DFT results

Q: What does r²SCAN give for substitutional Zn on the Li site in Li₂MnBr₄ (Cmmm) (1/8 substitution) (remark: doubtful)?
A: The M_tot per cell is 19 μB.